Crystal & Space group & System & Functional & Remark & Result & experiment \\
\hline
D024 TiPt3 & P63/mmc & Ag substituting for Pt (site 2 of 2), 1 in 24 & PBEsol & - & density of states within about 0.4 eV of the Fermi energy 0.589 states/eV per atom & - \\
LaScAl2 & P4/mmm & (110) surface, 10.0 Å film & r2SCAN & - & average nearest-neighbour interatomic distance 3.005 Å; height difference between the highest and lowest nuclei in the film 8.212 Å; closest atom–atom distance 2.894 Å & - \\
ScSbSe2Te & P1 & substitutional Br on the Te site (next to 2 Sb and 1 Sc), 1 of 6 replaced & LDA & doubtful: it includes the strain energy of another functional's geometry & ΔE_sub -0.29 eV & - \\
Sn4Hf3ZrS12 & Pm & - & r2SCAN & - & mass density 5.005 g/cc; average nearest-neighbour interatomic distance 2.550 Å; a 9.401 Å; unit cell dimension b 3.711 Å; c-axis length 14.13 Å; angle β between the conventional lattice vectors a and c 90.13 deg & - \\
Zr4C2N & Cmmm & - & vdW-DF-C09 & doubtful: it includes the strain energy of another functional's geometry & enthalpy of mixing ΔH_mix from the Cmmm end members Zr4N3 and Zr4C3 -10.92 meV atom⁻¹ & - \\
Zr2N2O & I4/mmm & (100) surface, 10.0 Å film & LDA & - & conduction band minimum below the vacuum level 2.80 eV & - \\
YZr11 & P6/mmm & substitutional Hf on the Y site, 1 of 4 replaced & PBEsol & - & a 10.04 Å; c-axis length 3.127 Å; average nearest-neighbor distance at the 14-coordinate dopant site 3.325 Å; change in average atomic volume -0.875 % & - \\
diphosphorus trisulfide & Pmn21 & free-standing 2D crystal, 3-layer & rVV10 & - & cleavage energy Ecl 0.28 J m⁻² & - \\
PoGa2Se4 & I4/m & - & PBEsol & - & calculated VBM–CBM gap 1.21 eV & - \\
strontium monofluorophosphate & P21/c & (001) slab, slab thickness = 6.9 Å & PBEsol & - & surface energy 0.28 J m⁻² & - \\
AlB3N4 & P-43m & substitutional Ga on the B site, 1 of 12 replaced & r2SCAN & - & ΔE_sub 1.67 eV & - \\
Pt6Zn8Al & R-3 & neutral H interstitial, 30-atom cell & r2SCAN+SOC & - & density of states within about 0.4 eV of the Fermi energy 0.357 states/eV per atom & - \\
Sc3GaN4 & Pmmm & substitutional Zr on the Sc site (site 3 of 4), 8.33% Zr-doped & LDA & - & calculated maximum gap around the Fermi energy 0.233 eV; calculated E_gap (HOMO-LUMO) 0.000 eV & - \\
Cs2AgCoCl6 & P-3m1 & - & SevenNet-l3i5+D3(BJ) (machine-learned potential) & - & volume per atom 27.5 Å³ per atom & - \\
AlB2-type TiB2 & P6/mmm & (10-11) surface, 12.1 Å film & HSE06 & - & calculated VBM–CBM gap 0.00 eV & bulk TiB2 (P6/mmm): band gap = 0 eV (a metal, no gap) \\
MoAs2 & C2/m & Se substituting for Mo, 1 in 12 & r2SCAN & - & ΔE_sub 3.42 eV & - \\
MgZrPdZn & F-43m & (110) slab, slab thickness = 9.2 Å & PBEsol & - & surface energy 1.57 J m⁻² & - \\
wolframite-type indium orthoniobate & - & substitutional Si on the In site, 1 of 4 replaced & PET-OMat-S+D3(BJ) (machine-learned potential) & - & ΔE_sub -0.72 eV & - \\
LuBi2O4At & P4/mmm & substitutional Pb on the Bi site, 1 of 8 replaced & r2SCAN & doubtful & total spin moment ms of the cell 0.333 μ_B; largest single-site spin moment (m_max) 0.085 μ_B & - \\
NaOsO3 & Pnma & (100) slab, slab thickness = 10.7 Å & r2SCAN & doubtful & density of states within about 0.2 eV of the Fermi energy 0.283 states/eV per atom & - \\
Hg2SeTe & Pmn21 & (110) slab, slab thickness = 12.0 Å & HSE06 & - & calculated VBM–CBM gap 1.80 eV & - \\
CoVO4 & Cmcm & (110) slab, slab thickness = 13.5 Å & r2SCAN+rVV10 & doubtful: the run may have ended in a false, metastable or unconverged electronic or spin state & vacuum work function 3.94 eV & - \\
K4PtP2 & R-3m & - & r2SCAN & - & a 5.541 Å; c-axis length 26.61 Å & - \\
FeSeS & P213 & (001) slab, slab thickness = 5.5 Å & r2SCAN & - & conduction band minimum below the vacuum level 4.26 eV & - \\
HgZnSe2 & P3m1 & neutral Se vacancy (site 6 of 8), 48-atom cell & HSE06 & - & calculated maximum gap around the Fermi energy 0.335 eV; calculated E_gap (HOMO-LUMO) 0.335 eV & - \\
Mg3Zn2In & P4/mmm & - & PBEsol & - & calculated VBM–CBM gap 0.00 eV & - \\
La5Cu2Bi & I4/mcm & Pb substituting for Bi, 1 in 4 & optB88-vdW & - & density of states within about 0.4 eV of the Fermi energy 1.210 states/eV per atom & - \\
W3Pd & Pm-3n & - & r2SCAN & - & volume per atom 15.6 Å³ per atom & - \\
Mg3Zn5O8 & R3m & Y substituting for Mg (site 3 of 3), 1 in 9 & r2SCAN & - & ΔE_sub 0.01 eV & - \\
Li3AcBi2 & P-3m1 & - & PBEsol & - & bulk elastic modulus 38 GPa & - \\
BeSnSb2 & - & slab model of the (110) surface, roughly 11 angstroms thick, using the ordered phase's crystallographic axes, outermost antimony atoms replaced by phosphorus & HISS & - & calculated VBM–CBM gap 0.58 eV & - \\
tetragonal scheelite bismuth orthovanadate & - & substitutional Te on the vanadium site, 1 of 4 replaced & PBEsol+U & doubtful & total spin moment ms of the cell 0.331 μ_B; largest single-site spin moment (m_max) 0.064 μ_B & - \\